Computed values

HSEsol predicts that NiCo2Ru2 [P2/m] (remark: doubtful: the cell isn't fully relaxed) has a volume per atom of 12.3 A^3/atom.
HSE06 hybrid DFT predicts that CuAuSrSi2 [F222] has a theoretical band gap Eg of 0.00 eV.